First-principles data

We ran r2SCAN meta-GGA on La3CoGe3 (space group C2/m) and found that its largest site-resolved magnetic moment is 1.59 Bohr magnetons, its magnetisation μ_0M is 0.00 T, its Fermi-level spin polarization magnitude is 0.00 % and its ferromagnetic stabilization energy relative to the lowest competing magnetic order is -21 meV per magnetic atom. When NiGeO3 (space group R-3) is calculated with HSE06 hybrid DFT, the largest site-resolved magnetic moment is 1.71 Bohr magnetons, the magnetisation μ_0M is 0.00 T and the ferromagnetic stabilization energy relative to the lowest competing magnetic order is -2 meV per magnetic atom. When Ti6AuSn (space group Pm-3) is calculated with r2SCAN meta-GGA, the largest site-resolved magnetic moment is 0.38 Bohr magnetons, the magnetisation μ_0M is 0.00 T, the Fermi-level spin polarization magnitude is 0.00 % and the ferromagnetic stabilization energy relative to the lowest competing magnetic order is -6 meV per magnetic atom. When YMn2Ga5 (space group I4/mmm) is calculated with r2SCAN meta-GGA, the largest site-resolved magnetic moment is 3.47 Bohr magnetons, the magnetisation μ_0M is 0.00 T, the Fermi-level spin polarization magnitude is 0.00 % and the ferromagnetic stabilization energy relative to the lowest competing magnetic order is -14 meV per magnetic atom. When Sr3Cu2O5 (space group Immm) is calculated with r2SCAN meta-GGA, the largest site-resolved magnetic moment is 0.47 Bohr magnetons, the magnetisation μ_0M is 0.00 T and the ferromagnetic stabilization energy relative to the lowest competing magnetic order is -79 meV per magnetic atom. When Ti15RuS32 (space group R-3m) is calculated with r2SCAN meta-GGA, the largest site-resolved magnetic moment is 0.88 Bohr magnetons, the magnetisation μ_0M is 0.02 T, the Fermi-level spin polarization magnitude is 45 % and the ferromagnetic stabilization energy relative to the lowest competing magnetic order is 12 meV per magnetic atom. We ran r2SCAN+rVV10 on Sc3VO6 (space group Ia-3) (remark: the magnetic order is undecided) and found that its largest site-resolved magnetic moment is 1.53 Bohr magnetons, its magnetisation μ_0M is 0.00 T and its ferromagnetic stabilization energy relative to the lowest competing magnetic order is 0.0 meV per magnetic atom. When NaU3O8 (space group P-62m) is calculated with r2SCAN meta-GGA, the largest site-resolved magnetic moment is 0.89 Bohr magnetons, the magnetisation μ_0M is 0.00 T and the ferromagnetic stabilization energy relative to the lowest competing magnetic order is -12 meV per magnetic atom. We ran optB88-vdW on Cr5Se8 (space group C2/m) and found that its largest site-resolved magnetic moment is 2.67 Bohr magnetons, its magnetisation μ_0M is 0.00 T, its Fermi-level spin polarization magnitude is 0.00 % and its ferromagnetic stabilization energy relative to the lowest competing magnetic order is -5 meV per magnetic atom. We ran r2SCAN meta-GGA on Ba24Hf5VO36 (space group P-1) (remark: the magnetic order is undecided) and found that its largest site-resolved magnetic moment is 0.77 Bohr magnetons, its magnetisation μ_0M is 0.01 T and its ferromagnetic stabilization energy relative to the lowest competing magnetic order is 0.0 meV per magnetic atom. We ran r2SCAN+U+rVV10 on LaBi3Ni4O12 (space group P1) and found that its largest site-resolved magnetic moment is 1.65 Bohr magnetons, its magnetisation μ_0M is 0.00 T and its ferromagnetic stabilization energy relative to the lowest competing magnetic order is -70 meV per magnetic atom. When YCoNi (space group Imma) is calculated with r2SCAN meta-GGA, the largest site-resolved magnetic moment is 1.56 Bohr magnetons, the magnetisation μ_0M is 0.00 T, the Fermi-level spin polarization magnitude is 0.00 % and the ferromagnetic stabilization energy relative to the lowest competing magnetic order is -13 meV per magnetic atom.